[PBEsol, at the ground state's structure] Gd8Lu4Al17Si3O45N3 (space group P1), site: Gd1: Ce(III) 5d level depth below E_C (est.) = 0.51 eV
[G0W0 from r2SCAN] Na3SbO (space group P-1), start: r²SCAN: smallest direct quasiparticle gap from G0W0 on top of r2SCAN = 1.56 eV, ΔE_g (direct minus fundamental, G0W0 from r²SCAN) = 0.02 eV
[DFT-PBEsol] 211 MAX phase chromium aluminium carbide: net magnetic moment μ = 0.00 μB/atom
[DFT-r2SCAN] Co5Pt4 (space group I4/mmm), (107) surface plane: E_surf = 1.94 J/m^2
[r2SCAN+rVV10] TlSnNb2S4 (space group Pmm2): volumetric mass density = 6.21 g/cc, decomposition energy (negative if stable) = 37 meV/atom, E_coh per atom = 4.97 eV per atom, DOS at the Fermi level = 0.45 per eV per atom
[DFT-HSE06] La12Cu11MnO36 (space group P-1): net magnetic moment μ = 0.07 μB/atom
[DFT-r2SCAN] La3O4(NO3) (space group Cmmm): net magnetic moment μ = 0.00 μB/atom
[DFT-PBEsol] HfRe3N6 (space group P63/mcm), face: (0 0 1), rich: N: (001) surface energy γ for the lowest-energy termination at the nitrogen-rich limit = 0.80 J/m^2, work function Φ of the lowest-energy (001) surface termination at the N-rich limit = 7.35 eV